Simulation summary

MgTi3C [Pm-3m] / r2SCAN / formation energy -0.4 eV per atom
K2TlInO4 [P2/m] / MACE-MPA-0+D3(BJ) (machine-learned potential) / formation energy -1.6 eV per atom
RbMgSbCl6 [P312] / AM05 (remark: doubtful: it includes the strain energy of another functional's geometry) / formation energy -1.4 eV per atom
BaAs2InS4 [I222] / r²SCAN+SOC (remark: doubtful: it includes the strain energy of another functional's geometry) / formation energy -0.8 eV per atom
AlSe (aluminum monoselenide) [C2/m] / r²SCAN+D3(BJ) / formation energy -0.8 eV per atom
SnPt2S2Te3Se [Cm] / r²SCAN+D3(BJ) / formation energy -0.4 eV per atom
Hf3S2Se3Te [P3m1] / HSE06 (remark: doubtful: it includes the strain energy of another functional's geometry) / formation energy -1.5 eV per atom
In2AlGaSe6 [P1] / r2SCAN / formation energy -0.8 eV per atom
PdAu2InSb [P3m1] / MS-PBEl / formation energy -0.2 eV per atom
Ba3RhO6 [C2/m] / PBEsol (remark: not the ground state) / formation energy -2.0 eV per atom
Mo3N [P6322] / PBEsol / formation energy -0.3 eV per atom
ZrAgCu [I4mm] / AM05 / formation energy -0.1 eV per atom
Ba2Al6BiSb [Amm2] / r2SCAN / formation energy -0.3 eV per atom
CoNi2In3 [P4/mmm] / r2SCAN / formation energy 0.0 eV per atom
Pd2Cu3 [C2/m] / LDA / formation energy -0.1 eV per atom
Sn2TeSe4S2 [C2] / PBEsol+D3(BJ) / formation energy -0.3 eV per atom
LiCo2GaO4 [I-42m] / r2SCAN / formation energy -1.6 eV per atom
NiPdSn [I4/mmm] / MACE-MPA-0 (machine-learned potential) / formation energy -0.3 eV per atom
InAl3O6 [Cm] / LDA (remark: doubtful: it includes the strain energy of another functional's geometry) / formation energy -2.9 eV per atom
SrAgBi [P63mc] / HSE06 / formation energy -0.7 eV per atom
LiAs3O8 [C2/m] / r²SCAN+rVV10 / formation energy -1.4 eV per atom
Mg2ZnSe2Te [I-4m2] / HSE06 / formation energy -1.1 eV per atom
Hf6AuSn [Pm-3] / r2SCAN / formation energy -0.3 eV per atom
LiMoOsAl [F-43m] / r²SCAN+SOC / formation energy -0.3 eV per atom